Relaxed structures from a DFT study of these cases:
- an N vacancy with added H near the interface of Si3N4 on the polar faces of GaN
- an N vacancy near the interface of Si3N4 on the polar faces of GaN

They can include metastable forms and reference structures, such as a clean host or a free molecule. Learned potentials proposed many of the starting structures, and made any amorphous part.

A periodic cell (Ga75H22N145Si50, charge -2), relaxed in r2SCAN:
292
Lattice="11.4786 0 0 -0.4415 11.4701 0 -0.2932 -0.2245 23.9293" pbc="T T T"
H 7.222 10.31 0.009
N 10.164 1.224 0.437
N 0.035 6.618 0.542
N 9.186 4.394 0.68
N 1.689 0.423 0.817
N 6.994 1.958 0.781
N 3.841 2.705 0.841
N 0.766 3.556 0.835
N 6.135 4.97 0.765
N 3.063 5.761 0.842
N 2.17 8.846 0.813
N 10.54 9.626 0.765
N 4.304 11.084 0.78
N 8.303 7.343 0.912
N 5.26 8.066 0.875
N 7.415 10.399 0.995
Ga 8.736 2.489 1.257
Ga 10.134 7.831 1.34
Ga 9.232 10.961 1.308
Ga 0.408 1.666 1.36
Ga 5.695 3.16 1.415
Ga 10.951 4.859 1.421
Ga 4.751 6.25 1.416
Ga 1.794 7.018 1.358
Ga 0.845 10.174 1.376
Ga 6.53 0.27 1.452
Ga 3.369 0.892 1.458
Ga 2.587 4.079 1.472
Ga 7.848 5.548 1.46
Ga 6.995 8.606 1.538
Ga 3.917 9.328 1.486
N 0.358 1.726 3.325
N 8.796 2.492 3.26
N 10.968 4.81 3.328
N 1.703 7.076 3.328
N 10.107 7.829 3.288
N 0.819 10.111 3.339
N 9.219 10.927 3.275
N 6.53 0.19 3.392
N 3.47 0.937 3.398
N 5.653 3.247 3.366
N 2.571 3.991 3.405
N 7.874 5.529 3.367
N 4.816 6.303 3.375
N 6.997 8.602 3.433
N 3.911 9.353 3.397
Ga 1.679 0.435 3.998
Ga 10.093 1.224 3.991
Ga 7.013 1.986 3.973
Ga 3.9 2.721 4.041
Ga 0.804 3.491 4.01
Ga 9.212 4.254 3.991
Ga 6.103 5.017 4.029
Ga 3.027 5.794 3.996
Ga -0.041 6.581 3.996
Ga 8.342 7.32 3.995
Ga 2.123 8.848 4.018
Ga 10.533 9.634 3.962
Ga 7.453 10.414 3.998
Ga 5.229 8.072 4.057
Ga 4.341 11.145 4.058
N 10.093 1.21 5.938
N 7.009 1.979 5.928
N 9.218 4.258 5.929
N 3.026 5.787 5.946
N -0.044 6.547 5.916
N 8.323 7.32 5.91
N 10.526 9.625 5.899
N 7.445 10.4 5.931
N 1.682 0.44 5.952
N 3.901 2.726 5.982
N 0.811 3.487 5.954
N 6.114 5.017 5.96
N 5.224 8.082 5.978
N 2.134 8.859 5.951
N 4.337 11.148 5.988
Ga 10.099 7.83 6.536
Ga 6.557 0.196 6.602
Ga 3.437 0.946 6.639
Ga 0.374 1.708 6.646
Ga 8.769 2.474 6.604
Ga 5.673 3.231 6.612
Ga 2.574 4.009 6.619
Ga 10.986 4.775 6.605
Ga 7.888 5.542 6.578
Ga 4.786 6.289 6.614
Ga 1.712 7.073 6.602
Ga 7.009 8.609 6.576
Ga 3.894 9.358 6.622
Ga 0.802 10.126 6.628
Ga 9.213 10.889 6.601
N 10.099 7.792 8.413
N 6.535 0.201 8.541
N 8.764 2.476 8.545
N 11.002 4.766 8.541
N 7.884 5.545 8.502
N 4.793 6.28 8.549
N 1.729 7.08 8.525
N 7.006 8.615 8.498
N 3.906 9.351 8.548
N 9.203 10.881 8.522
N 3.43 0.951 8.584
N 0.381 1.7 8.606
N 5.662 3.23 8.555
N 2.574 4.006 8.568
N 0.81 10.116 8.566
Ga 9.216 4.284 9.142
Ga 8.369 7.353 9.149
Ga 10.078 1.167 9.223
Ga 6.997 1.97 9.204
Ga 3.889 2.735 9.229
Ga 6.14 5.016 9.173
Ga 3.013 5.797 9.217
Ga -0.056 6.604 9.169
Ga 5.255 8.079 9.153
Ga 2.136 8.854 9.246
Ga 7.44 10.395 9.188
Ga 4.319 11.135 9.187
Ga 1.683 0.391 9.31
Ga 0.824 3.489 9.267
Ga 10.499 9.534 9.283
N 8.389 7.423 11.035
N 9.219 4.331 11.067
N 6.178 4.997 11.118
N -0.008 6.657 11.057
N 5.289 8.04 11.082
N 7.308 10.436 11.111
N 4.258 11.116 11.127
N 10.039 1.181 11.155
N 6.993 1.981 11.17
N 3.897 2.753 11.187
N 3.041 5.788 11.158
N 2.265 8.816 11.178
N 1.703 0.393 11.29
N 0.817 3.506 11.257
Ga 10.98 4.933 11.619
Ga 10.333 8.748 11.611
Ga 6.45 0.182 11.73
Ga 8.795 2.543 11.719
Ga 7.939 5.693 11.675
Ga 4.829 6.259 11.703
Ga 7.059 8.611 11.672
Ga 3.993 9.28 11.745
Ga 3.461 0.957 11.844
Ga 5.677 3.244 11.77
Ga 1.69 7.077 11.793
Ga 0.321 1.658 11.863
Ga 2.591 4.052 11.916
Ga 9.086 10.857 11.953
Ga 0.915 9.977 12.126
H 0.192 1.568 13.414
H 3.881 1.197 13.489
N 6.065 0.009 13.571
N 8.922 2.984 13.582
N 10.815 5.245 13.588
N 8.159 5.839 13.62
N 5.043 6.106 13.613
N 7.002 8.31 13.599
N 10.066 7.916 13.671
N 5.555 3.171 13.846
N 2.949 4.281 13.809
N 1.467 7.154 13.768
N 4.124 8.666 13.775
H 0.013 4.576 13.988
N 8.927 0.111 14.075
H 6.529 3.381 14.09
Si 9.174 4.602 14.078
Si 8.4 7.456 14.128
H 10.248 8.84 14.075
H 4.325 9.616 14.126
N 1.773 9.847 14.108
Si 5.533 7.612 14.198
Si 4.561 4.659 14.345
Si -0.129 6.824 14.264
H 0.433 2.679 14.431
Si 5.463 1.343 14.534
Si 2.471 8.339 14.529
H 9.26 11.055 14.494
Si 6.894 11.258 14.68
Si 8.753 1.769 14.773
N 0.55 3.404 15.152
N 7.136 1.455 15.319
Si 2.179 3.898 15.267
Si 0.97 10.599 15.311
N 1.503 0.816 15.543
N 10.716 10.598 15.694
N 9.224 4.356 15.752
N 8.503 7.913 15.846
N 4.607 0.431 15.944
N 3.369 2.726 15.862
N 5.73 7.638 15.927
N 10.069 1.849 15.952
N -0.36 6.8 16.023
N 6.555 10.192 15.951
N 4.711 4.825 16.091
Si 10.62 3.462 16.174
N 2.842 8.005 16.23
Si -0.132 0.786 16.268
Si 3.004 1.171 16.314
H 9.081 5.147 16.364
N 1.96 5.241 16.415
Si 7.052 8.615 16.436
Si 9.824 7.596 16.899
Si 4.418 7.91 16.934
Si 5.245 10.861 16.936
H 6.383 2.026 17.034
Si 4.542 3.334 16.985
N 1.332 10.052 16.978
Si 3.461 5.391 17.206
Si 0.513 5.749 17.163
Si -0.329 10.194 17.328
N 11.078 4.21 17.622
Si 2.543 9.143 17.636
N 4.276 9.553 17.585
N 5.693 2.348 17.729
H 6.82 6.041 17.834
N -0.159 0.31 18.008
N 2.576 1.36 17.958
N 10.329 8.91 17.961
N 9.406 6.44 18.086
N 4.102 6.673 18.128
N 6.867 0.118 18.19
N 3.506 4 18.211
N 7.111 8.764 18.159
H 2.012 0.626 18.358
H 8.774 2.129 18.61
N 0.619 6.735 18.607
Si 7.936 5.988 18.789
Si 2.671 2.739 18.948
Si 7.381 10.356 18.888
N 9.64 2.199 19.14
Si 10.068 3.879 19.054
Si 5.932 1.271 19.15
N 8.359 4.423 19.334
Si 10.364 0.677 19.424
Si 10.574 6.506 19.374
N 2.128 8.825 19.372
N 8.986 10.661 19.524
Si 6.512 8.121 19.72
Si 10.121 9.288 19.657
Si 4.291 6.263 19.84
N 4.982 -0.063 19.959
N 1.289 3.022 19.972
Si 1.616 7.252 19.965
N 3.796 2.308 20.15
N 10.926 4.972 20.084
N 5.44 4.892 20.184
N 7.507 6.853 20.246
N 2.576 5.846 20.293
N 9.91 7.761 20.328
N 4.91 7.913 20.292
N 6.643 9.748 20.322
N 6.402 2.468 20.374
Si 7.119 4.033 20.437
N 2.148 0.306 20.523
Si 1.123 4.644 20.621
N -0.018 9.878 20.616
Si 1.729 10.05 20.6
Si 3.78 0.741 20.8
Si 4.901 3.359 20.766
Si 4.789 9.733 20.809
N 10.995 0.927 21.141
Si 1.135 1.589 21.059
H -0.376 10.698 21.123
Si 8.7 7.362 21.472
H 0.174 8.223 21.538
N 0.711 7.357 21.581
N 3.148 9.867 21.691
Si 7.268 10.089 21.918
N 8.368 0.279 22.148
N 7.371 4.293 22.175
N 0.774 4.82 22.327
N 8.211 8.739 22.317
N 4.525 3.63 22.424
N 9.549 6.017 22.366
N 5.539 10.146 22.409
H 7.573 0.81 22.525
N 4.086 0.934 22.477
Si 9.809 1.251 22.505
N 1.682 2.295 22.539
N 10.127 3.026 22.518
H 5.509 6.111 22.569
Si -0.161 6.227 22.66
Si 8.974 4.385 22.84
Si 5.795 4.712 22.95
Si 0.386 3.342 23.047
Si 4.058 10.823 22.965
Si 3.434 2.398 23.052
H 1.938 8.62 23.721
H 10.174 9.386 23.673
H 7.956 7.261 23.83
H 4.996 7.889 23.784

A periodic cell (Ga75H22N145Si50, charge +1, net moment 1 μB), relaxed in r2SCAN:
292
Lattice="11.4786 0 0 -0.4415 11.4701 0 -0.2932 -0.2245 23.9293" pbc="T T T"
H 7.239 10.297 0.025
N 10.164 1.226 0.447
N 0.036 6.623 0.549
N 9.187 4.397 0.69
N 1.691 0.425 0.842
N 6.996 1.958 0.802
N 3.843 2.707 0.849
N 0.767 3.559 0.843
N 6.135 4.973 0.774
N 2.172 8.849 0.831
N 10.542 9.628 0.784
N 4.306 11.087 0.789
N 3.062 5.765 0.866
N 8.305 7.346 0.93
N 5.265 8.071 0.896
N 7.419 10.397 1.013
Ga 8.74 2.49 1.256
Ga 10.136 7.832 1.347
Ga 9.234 10.964 1.315
Ga 0.408 1.67 1.362
Ga 5.696 3.163 1.416
Ga 10.953 4.864 1.422
Ga 4.755 6.254 1.419
Ga 1.791 7.021 1.363
Ga 0.846 10.175 1.384
Ga 6.532 0.267 1.455
Ga 3.375 0.894 1.462
Ga 2.587 4.078 1.472
Ga 7.848 5.55 1.464
Ga 3.92 9.332 1.495
Ga 6.999 8.607 1.556
N 0.36 1.725 3.341
N 8.8 2.489 3.276
N 10.971 4.813 3.341
N 1.701 7.077 3.349
N 10.108 7.829 3.31
N 9.223 10.924 3.297
N 6.536 0.185 3.408
N 3.476 0.934 3.414
N 5.657 3.245 3.377
N 2.575 3.989 3.415
N 7.877 5.53 3.382
N 4.819 6.305 3.39
N 3.913 9.354 3.416
N 0.819 10.11 3.361
N 7.002 8.602 3.461
Ga 1.684 0.435 3.99
Ga 10.095 1.221 3.993
Ga 7.017 1.982 3.965
Ga 3.904 2.719 4.034
Ga 0.808 3.492 3.999
Ga 9.214 4.251 3.983
Ga 6.104 5.014 4.021
Ga 3.029 5.793 3.984
Ga -0.042 6.582 4
Ga 8.346 7.318 4.002
Ga 2.126 8.849 4.018
Ga 10.533 9.632 3.964
Ga 7.459 10.415 4.005
Ga 5.231 8.072 4.059
Ga 4.348 11.145 4.062
N 7.013 1.969 5.941
N 9.22 4.252 5.938
N -0.048 6.549 5.944
N 8.329 7.319 5.941
N 10.529 9.62 5.928
N 1.69 0.434 5.969
N 10.099 1.199 5.963
N 3.905 2.722 5.988
N 0.816 3.484 5.958
N 6.115 5.012 5.965
N 3.028 5.787 5.952
N 5.227 8.082 5.998
N 2.134 8.859 5.972
N 7.459 10.398 5.961
N 4.348 11.144 6.011
Ga 10.101 7.83 6.536
Ga 6.567 0.191 6.605
Ga 3.448 0.946 6.627
Ga 0.383 1.709 6.627
Ga 8.77 2.468 6.591
Ga 5.677 3.224 6.595
Ga 2.582 4.006 6.599
Ga 10.987 4.763 6.582
Ga 7.885 5.528 6.556
Ga 4.79 6.283 6.598
Ga 1.72 7.069 6.586
Ga 7.007 8.611 6.572
Ga 3.896 9.357 6.616
Ga 0.806 10.126 6.609
Ga 9.222 10.885 6.605
N 11.004 4.755 8.541
N 7.88 5.531 8.5
N 1.729 7.077 8.537
N 10.097 7.798 8.463
N 7.002 8.619 8.523
N 6.561 0.177 8.575
N 3.442 0.943 8.592
N 0.394 1.702 8.61
N 8.773 2.464 8.55
N 5.671 3.217 8.553
N 2.584 4.005 8.563
N 4.797 6.275 8.55
N 3.891 9.346 8.566
N 0.799 10.113 8.598
N 9.235 10.865 8.58
Ga 9.215 4.273 9.119
Ga -0.038 6.561 9.108
Ga 8.325 7.323 9.087
Ga 5.24 8.071 9.132
Ga 10.097 1.186 9.21
Ga 7.002 1.964 9.194
Ga 3.9 2.734 9.213
Ga 0.844 3.489 9.241
Ga 6.131 4.998 9.155
Ga 3.024 5.787 9.195
Ga 2.131 8.85 9.226
Ga 10.524 9.544 9.215
Ga 7.463 10.387 9.208
Ga 4.33 11.131 9.181
Ga 1.697 0.408 9.276
N -0.042 6.652 11.044
N 8.374 7.399 11.016
N 9.216 4.34 11.052
N 6.166 4.995 11.115
N 3.022 5.811 11.148
N 5.263 8.049 11.076
N 4.296 11.099 11.127
N 10.077 1.229 11.155
N 7.005 1.969 11.168
N 3.905 2.765 11.174
N 0.838 3.533 11.245
N 2.149 8.854 11.207
N 7.466 10.413 11.19
N 1.715 0.423 11.276
Ga 10.156 8.089 11.471
Ga 10.973 4.886 11.629
Ga 6.496 0.17 11.74
Ga 8.783 2.567 11.707
Ga 7.907 5.642 11.685
Ga 4.817 6.255 11.707
Ga 7.019 8.601 11.685
Ga 3.968 9.287 11.749
Ga 5.681 3.229 11.776
Ga 1.691 7.057 11.804
Ga 3.515 0.984 11.864
Ga 0.351 1.722 11.871
Ga 2.613 4.06 11.927
Ga 9.151 11.029 12.021
Ga 1.097 10.177 12.146
H 0.234 1.551 13.409
H 3.722 1.123 13.452
N 6.098 0.046 13.574
N 8.943 2.983 13.563
N 10.811 5.243 13.575
N 8.157 5.834 13.607
N 5.035 6.115 13.607
N 10.047 7.904 13.583
N 6.986 8.304 13.583
N 1.439 7.149 13.742
N 2.954 4.299 13.802
N 4.083 8.696 13.754
N 5.57 3.158 13.864
H 10.243 8.846 13.938
N 8.99 0.068 14.023
H 0.004 4.57 14.002
N 1.618 9.824 14.021
H 6.543 3.395 14.091
Si 9.174 4.598 14.084
Si 8.367 7.444 14.145
H 4.292 9.634 14.133
Si 5.507 7.623 14.202
Si -0.141 6.806 14.278
H 0.446 2.68 14.443
Si 4.56 4.666 14.362
Si 2.435 8.334 14.513
Si 5.572 1.369 14.602
H 9.296 11.051 14.562
Si 6.933 11.238 14.669
Si 8.807 1.772 14.759
N 0.55 3.43 15.134
N 7.221 1.438 15.325
Si 2.181 3.917 15.268
Si 0.924 10.619 15.3
N 1.515 0.824 15.525
N 9.221 4.355 15.747
N 10.688 10.631 15.685
N 3.372 2.747 15.849
N 8.503 7.919 15.828
N 4.641 0.462 15.923
N 10.098 1.857 15.93
N 5.718 7.661 15.912
N 6.578 10.197 15.941
N -0.376 6.811 16.006
N 4.711 4.842 16.093
Si 10.628 3.476 16.18
N 2.827 8.04 16.188
Si -0.113 0.808 16.296
Si 3.018 1.192 16.301
H 9.053 5.129 16.377
N 1.957 5.269 16.395
Si 7.051 8.619 16.448
Si 9.814 7.6 16.908
Si 4.402 7.928 16.922
N 1.308 10.034 16.924
Si 5.264 10.877 16.946
Si 4.54 3.351 16.993
H 6.423 2.075 17.08
Si 3.451 5.403 17.21
Si 0.511 5.758 17.168
Si -0.349 10.201 17.324
N 4.26 9.576 17.55
N 11.084 4.222 17.618
Si 2.528 9.165 17.633
N 5.69 2.367 17.734
H 6.819 6.044 17.832
N 2.584 1.367 17.94
N -0.146 0.318 18.009
N 10.31 8.919 17.951
N 9.4 6.439 18.078
N 4.078 6.7 18.112
N 6.857 0.128 18.186
N 3.49 4.01 18.201
N 7.105 8.773 18.156
H 2.055 0.62 18.365
N 0.61 6.757 18.591
H 8.741 2.143 18.68
Si 7.929 5.99 18.795
Si 7.377 10.368 18.894
Si 2.674 2.74 18.951
N 9.653 2.208 19.124
Si 10.068 3.887 19.063
Si 5.912 1.281 19.168
N 8.362 4.427 19.338
Si 10.366 0.687 19.436
Si 10.57 6.514 19.375
N 2.115 8.846 19.352
N 8.985 10.674 19.511
Si 6.51 8.126 19.728
Si 10.111 9.297 19.662
Si 4.286 6.274 19.84
N 4.979 -0.067 19.957
N 1.3 3.029 19.976
Si 1.609 7.267 19.959
N 3.824 2.3 20.123
N 10.935 4.982 20.078
N 5.433 4.9 20.173
N 7.505 6.858 20.246
N 2.57 5.859 20.278
N 9.9 7.767 20.32
N 4.903 7.923 20.28
N 6.645 9.754 20.324
N 6.41 2.475 20.379
Si 7.122 4.04 20.446
N 2.147 0.319 20.513
Si 1.129 4.653 20.626
N -0.024 9.888 20.607
Si 1.724 10.064 20.6
Si 3.78 0.74 20.805
Si 4.903 3.366 20.769
Si 4.785 9.736 20.815
N 10.994 0.933 21.142
Si 1.135 1.596 21.065
H -0.382 10.704 21.122
Si 8.698 7.366 21.479
H 0.166 8.23 21.532
N 0.706 7.365 21.57
N 3.142 9.874 21.687
Si 7.265 10.094 21.927
N 8.367 0.284 22.15
N 7.368 4.303 22.181
N 0.777 4.827 22.33
N 8.21 8.743 22.322
N 4.52 3.635 22.424
N 9.551 6.022 22.368
N 5.535 10.146 22.412
H 7.567 0.823 22.504
N 4.083 0.937 22.48
Si 9.806 1.256 22.511
N 1.682 2.298 22.545
N 10.127 3.03 22.524
H 5.499 6.117 22.576
Si -0.16 6.233 22.66
Si 8.973 4.391 22.845
Si 5.79 4.72 22.956
Si 4.055 10.826 22.97
Si 3.433 2.402 23.058
Si 0.386 3.348 23.052
H 1.94 8.625 23.739
H 10.178 9.388 23.692
H 7.956 7.269 23.848
H 5.006 7.898 23.805

A periodic cell (Ga75H22N145Si50, charge +2), relaxed in r2SCAN:
292
Lattice="11.4786 0 0 -0.4415 11.4701 0 -0.2932 -0.2245 23.9293" pbc="T T T"
H 7.232 10.309 0.03
N 10.161 1.23 0.449
N 0.033 6.627 0.553
N 9.186 4.402 0.693
N 6.992 1.966 0.806
N 3.84 2.712 0.849
N 0.763 3.563 0.845
N 6.131 4.979 0.773
N 2.168 8.855 0.836
N 10.538 9.633 0.79
N 4.303 11.092 0.791
N 1.686 0.431 0.853
N 3.058 5.772 0.873
N 8.304 7.352 0.933
N 5.262 8.077 0.896
N 7.415 10.404 1.018
Ga 8.737 2.498 1.251
Ga 10.134 7.837 1.347
Ga 9.231 10.971 1.314
Ga 0.403 1.678 1.36
Ga 5.691 3.171 1.414
Ga 10.951 4.87 1.423
Ga 4.752 6.26 1.416
Ga 1.787 7.027 1.364
Ga 0.841 10.18 1.386
Ga 6.528 0.275 1.452
Ga 3.374 0.901 1.459
Ga 2.583 4.082 1.47
Ga 7.846 5.556 1.462
Ga 3.917 9.337 1.494
Ga 6.995 8.612 1.554
N 0.354 1.739 3.343
N 8.794 2.503 3.276
N 10.966 4.825 3.345
N 10.104 7.841 3.318
N 9.217 10.935 3.303
N 6.529 0.197 3.409
N 3.473 0.946 3.414
N 5.652 3.257 3.378
N 2.569 3.998 3.417
N 7.873 5.542 3.385
N 4.814 6.314 3.391
N 1.695 7.086 3.354
N 3.909 9.363 3.417
N 0.814 10.12 3.37
N 6.998 8.61 3.463
Ga 1.681 0.451 3.977
Ga 10.089 1.238 3.982
Ga 7.011 1.995 3.957
Ga 3.9 2.731 4.029
Ga 0.803 3.505 3.997
Ga 9.21 4.263 3.981
Ga 6.1 5.026 4.018
Ga 3.025 5.802 3.979
Ga -0.047 6.593 4.002
Ga 8.342 7.328 4
Ga 2.124 8.856 4.012
Ga 10.528 9.643 3.962
Ga 7.449 10.424 3.993
Ga 5.226 8.079 4.054
Ga 4.341 11.155 4.055
N 7.007 1.985 5.939
N 9.215 4.271 5.944
N 8.328 7.334 5.949
N 10.524 9.639 5.947
N 1.686 0.456 5.966
N 10.092 1.224 5.959
N 3.9 2.738 5.988
N 0.809 3.503 5.963
N 6.112 5.027 5.968
N 3.021 5.8 5.954
N -0.057 6.567 5.958
N 5.223 8.091 5.997
N 2.134 8.868 5.973
N 7.442 10.41 5.956
N 4.338 11.157 6.008
Ga 10.094 7.842 6.534
Ga 6.553 0.209 6.591
Ga 3.445 0.964 6.62
Ga 0.378 1.728 6.619
Ga 8.76 2.49 6.584
Ga 5.671 3.24 6.589
Ga 2.576 4.019 6.596
Ga 10.982 4.779 6.587
Ga 7.878 5.543 6.557
Ga 4.782 6.293 6.593
Ga 1.716 7.079 6.586
Ga 6.998 8.62 6.563
Ga 3.897 9.368 6.608
Ga 0.822 10.148 6.574
Ga 9.197 10.918 6.562
N 7.878 5.557 8.507
N 4.789 6.284 8.55
N 1.72 7.089 8.543
N 10.094 7.846 8.505
N 6.995 8.625 8.52
N 6.544 0.195 8.566
N 3.434 0.96 8.59
N 0.385 1.719 8.61
N 8.764 2.487 8.551
N 5.665 3.233 8.55
N 2.575 4.016 8.565
N 10.998 4.786 8.554
N 3.89 9.357 8.56
N 0.815 10.136 8.596
N 9.196 10.907 8.562
Ga 10.518 9.626 8.999
Ga 9.209 4.295 9.118
Ga -0.041 6.588 9.129
Ga 8.315 7.342 9.106
Ga 5.231 8.075 9.127
Ga 10.088 1.221 9.196
Ga 6.992 1.979 9.185
Ga 3.896 2.75 9.211
Ga 0.838 3.508 9.242
Ga 6.125 5.012 9.154
Ga 3.018 5.794 9.195
Ga 2.142 8.852 9.219
Ga 7.423 10.393 9.182
Ga 4.316 11.143 9.173
Ga 1.697 0.438 9.277
N 8.381 7.412 11.035
N 10.068 1.212 11.149
N 9.214 4.348 11.052
N 6.162 4.998 11.116
N 3.009 5.809 11.15
N -0.064 6.701 11.066
N 5.263 8.038 11.071
N 4.272 11.102 11.12
N 7 1.972 11.163
N 3.901 2.771 11.174
N 2.175 8.84 11.195
N 7.4 10.402 11.162
N 1.701 0.42 11.278
N 0.824 3.537 11.253
Ga 10.966 4.902 11.635
Ga 10.125 8.084 11.608
Ga 6.457 0.185 11.731
Ga 8.774 2.576 11.698
Ga 7.899 5.641 11.693
Ga 4.806 6.249 11.712
Ga 7.002 8.586 11.694
Ga 5.676 3.233 11.78
Ga 1.691 7.058 11.817
Ga 3.989 9.283 11.751
Ga 3.507 0.998 11.87
Ga 0.342 1.723 11.879
Ga 2.608 4.061 11.936
Ga 9.031 11.042 11.935
Ga 1.203 10.176 12.139
H 3.68 1.102 13.449
H 0.208 1.504 13.41
N 8.962 2.97 13.548
N 6.1 0.03 13.566
N 10.815 5.236 13.58
N 8.157 5.817 13.611
N 5.037 6.107 13.609
N 10.041 7.891 13.643
N 6.989 8.294 13.59
N 1.438 7.143 13.749
N 2.958 4.294 13.805
N 4.087 8.689 13.752
N 5.581 3.142 13.873
N 9.018 0.01 13.95
H 0.007 4.555 14.002
H 10.233 8.816 14.042
N 1.622 9.817 14.009
H 6.554 3.389 14.093
Si 9.18 4.584 14.087
H 4.294 9.626 14.138
Si 8.354 7.419 14.176
Si 5.505 7.613 14.211
Si -0.131 6.785 14.307
H 0.458 2.666 14.448
Si 4.563 4.657 14.37
Si 2.442 8.321 14.519
H 9.324 11.011 14.512
Si 5.607 1.356 14.614
Si 6.95 11.199 14.644
Si 8.838 1.748 14.729
N 0.555 3.422 15.13
N 7.267 1.399 15.299
Si 2.186 3.91 15.274
Si 0.935 10.61 15.298
N 1.528 0.813 15.518
N 9.222 4.331 15.746
N 10.696 10.615 15.668
N 3.379 2.743 15.848
N 8.498 7.894 15.847
N 4.663 0.463 15.919
N 10.115 1.835 15.902
N 5.719 7.653 15.916
N 6.595 10.184 15.936
N -0.374 6.792 16.022
N 4.716 4.839 16.096
Si 10.633 3.458 16.181
N 2.831 8.031 16.188
Si -0.1 0.793 16.291
Si 3.031 1.188 16.299
H 9.045 5.099 16.383
N 1.959 5.261 16.398
Si 7.051 8.606 16.462
Si 9.815 7.581 16.924
Si 4.404 7.921 16.928
N 1.309 10.017 16.914
Si 5.279 10.872 16.948
Si 4.547 3.348 16.997
H 6.445 2.081 17.096
Si 3.453 5.398 17.216
Si 0.515 5.74 17.183
Si -0.348 10.185 17.317
N 4.263 9.573 17.541
N 11.087 4.204 17.619
Si 2.532 9.16 17.638
N 5.699 2.365 17.734
H 6.822 6.036 17.839
N 2.59 1.358 17.935
N 10.31 8.909 17.95
N -0.144 0.304 17.998
N 9.403 6.421 18.09
N 4.079 6.695 18.116
N 6.858 0.123 18.186
N 3.494 4.003 18.201
N 7.101 8.768 18.164
H 2.072 0.607 18.364
N 0.612 6.747 18.598
H 8.728 2.134 18.706
Si 7.93 5.979 18.807
Si 7.378 10.363 18.9
Si 2.68 2.731 18.952
N 9.657 2.197 19.113
Si 10.069 3.876 19.068
Si 5.908 1.275 19.174
N 8.365 4.416 19.346
Si 10.37 0.678 19.432
Si 10.574 6.503 19.387
N 2.117 8.842 19.352
N 8.989 10.667 19.508
Si 6.512 8.12 19.738
Si 10.114 9.29 19.664
Si 4.289 6.268 19.848
N 4.98 -0.078 19.96
N 1.31 3.023 19.978
Si 1.613 7.261 19.964
N 3.839 2.286 20.113
N 10.941 4.969 20.081
N 5.436 4.893 20.174
N 2.574 5.854 20.281
N 7.507 6.852 20.254
N 9.902 7.762 20.323
N 4.903 7.918 20.285
N 6.648 9.749 20.33
N 6.415 2.466 20.385
N 2.148 0.315 20.512
Si 7.125 4.031 20.453
Si 1.136 4.646 20.631
N -0.021 9.884 20.605
Si 1.725 10.061 20.602
Si 3.782 0.731 20.807
Si 4.906 3.36 20.77
Si 4.786 9.729 20.821
N 10.995 0.93 21.14
Si 1.136 1.591 21.067
H -0.382 10.699 21.121
Si 8.7 7.364 21.485
H 0.168 8.227 21.532
N 0.708 7.362 21.57
N 3.142 9.872 21.691
Si 7.267 10.091 21.933
N 8.368 0.282 22.149
N 7.367 4.301 22.186
N 0.78 4.825 22.334
N 8.214 8.742 22.328
N 4.517 3.634 22.422
N 9.553 6.02 22.37
N 5.535 10.143 22.417
H 7.564 0.826 22.486
N 4.082 0.936 22.481
Si 9.805 1.255 22.508
N 1.679 2.294 22.548
N 10.125 3.029 22.525
H 5.497 6.119 22.572
Si -0.158 6.232 22.662
Si 8.973 4.391 22.847
Si 5.788 4.722 22.953
Si 4.056 10.825 22.972
Si 3.431 2.402 23.058
Si 0.384 3.346 23.053
H 1.934 8.631 23.743
H 10.174 9.392 23.698
H 5.003 7.904 23.805
H 7.956 7.278 23.851
